First-principles data

Within r²SCAN+D3(BJ), the (010) surface of In5NP3As (Imm2) (8.2 Å film) is found to have an ionization potential of 5.08 eV.